Mn4Si7 [P-4c2] | DFT-r2SCAN | mean Bader charge (Mn): -0.13 e | mean Bader charge (Si): 0.07 e
Mg2Ag4Zn3 [C2/m] | DFT-r2SCAN | volume: 16.6 Å³/atom
Sr$_2$MnTaO$_6$ [C2/m] | r2SCAN+U | formation energy: -3.09 eV/atom
RbOH·H$_2$O [Cmc2$_1$] | r2SCAN with spin–orbit coupling | valence spin splitting: 5 meV | conduction spin splitting: 0.00 meV